First-principles data

Compound, Space group, System, experiment, Method, Remark, Result
Nb2CuSb3, "P-4m2, #115", -, -, PBEsol, -, formation energy per atom -0.23 eV atom⁻¹
carbon diselenide, "Cmce, #64", at 6 GPa, -, HSE06+D3, doubtful: two programs disagree under rVV10, softest optical mode frequency at q = 0 (negative if unstable) 56.74 cm⁻¹
aluminum vanadate, "Fd-3m, #227", -, -, HSE06, -, lattice parameter a 8.040 Å; density ρ 3.627 g/cm³; average nearest-neighbour interatomic distance 1.714 Å; average nearest-neighbor distance around V (CN = 4) 1.701 Å
WSi5C6, "C222, #21", -, -, GFN1-xTB (tight binding), -, atomic volume 11.9 Å³/atom
Cu2Pt5Pd, "I4/mmm, #139", -, -, PET-OMat-S (machine-learned potential), -, Voigt–Reuss–Hill shear modulus 63.20 GPa; Hill Young's modulus E_H 172.2 GPa; Γ-point frequency of the computational cell's topmost phonon branch 227.9 cm⁻¹; alloy formation enthalpy from the Pm-3m parent compounds Pd3Cu and Pt3Cu -4.424 meV/atom; Poisson's ratio (Voigt–Reuss–Hill average) 0.362; polycrystalline longitudinal sound velocity 4.138 km/s
Cs3Ag3Sb2, R-3m, -, -, LDA, -, atomic volume 34.2 Å³/atom
ScPt2Zn3, P6/mmm, -, -, HSE06, -, "elastic tensor component C33 271.6 GPa; elastic tensor component C44 49.27 GPa; Poisson's ratio (Voigt–Reuss–Hill average) 0.337; polycrystalline longitudinal sound velocity 4.379 km/s; speed of sound (shear waves, polycrystal) 2.172 km/s; Θ_D (elastic) 286.0 K"
PtCuSb, "F-43m, #216", -, -, LDA, without LO-TO splitting, ω_max(Γ) 183 cm⁻¹
Sn2Pd2Ba, "C2/m, #12", uniaxial strain ∥ [100]: +0.8%, -, MACE-MPA-0 (machine-learned potential), -, atomic volume 26.3 Å³/atom
YNi2Al3, P6/mmm, -, -, r²SCAN, without LO-TO splitting, ω_max(Γ) 493 cm⁻¹
NiZrP, "P-6m2, #187", -, -, rSCAN, -, atomic volume 14.7 Å³/atom
Zn7CaS5Se3, "P3m1, #156", -, -, PBEsol, -, atomic volume 21.4 Å³/atom
SnCdK2S4, "I-42m, #121", (110) in-plane biaxial strain of +1%, -, r²SCAN, -, strain along the (110) plane normal -0.667 %
AlLaSe2, "P21/m, #11", -, -, TPSS, -, formation energy per atom -1.40 eV atom⁻¹
Cd3Mg2Se2Te3, "Imm2, #44", at 2 GPa, -, PBEsol, doubtful, "relative permittivity ε_r (electronic contribution, averaged over directions) 6.964; static refractive index n(0) averaged over directions 2.639"
CuAgB2S2Se2, C2, -, -, r²SCAN, -, "softest optical mode frequency at q = 0 (negative if unstable) 41.58 cm⁻¹; relative permittivity ε_r (electronic contribution, averaged over directions) 8.059; static refractive index n(0) averaged over directions 2.839"
Al4CdRu3, "Pmmm, #47", -, -, PET-MAD-S 1.6 (machine-learned potential), -, atomic volume 14.2 Å³/atom
AuNi, "P4/nmm, #129", at 4 GPa, -, PET-OMat-S (machine-learned potential), -, atomic volume 14.0 Å³/atom
indium phosphate, "F-43m, #216", -, -, MS-PBEl, -, formation energy per atom -1.86 eV atom⁻¹
NiRu3Ti2, "R-3m, #166", -, -, LDA, -, mean density of states in a window of roughly ±0.2 eV centred on E_F 1.163 states/eV per atom
NiSnSb, "F-43m, #216", -, -, MACE-MPA-0 (machine-learned potential), -, atomic volume 21.8 Å³/atom
anticotunnite lithium oxide, -, uniaxial strain ∥ [100]: +1.6%, "unstrained Li2O (CaF2 type, Fm-3m): density = 2.013 g/cm³", HSE06, -, lattice parameter a 5.126 Å; lattice constant b 3.079 Å; unit-cell parameter c 5.782 Å; density ρ 2.175 g/cm³; average nearest-neighbour interatomic distance 1.936 Å; shortest O nearest-neighbour distance 1.932 Å
TiCs2Cl4Br2, "C2/m, #12", -, -, PBEsol, -, "softest optical mode frequency at q = 0 (negative if unstable) 35.57 cm⁻¹; relative permittivity ε_r (electronic contribution, averaged over directions) 3.735; static refractive index n(0) averaged over directions 1.933"
SnBaS2, "Pm, #6", -, -, PBEsol, -, K_0 42 GPa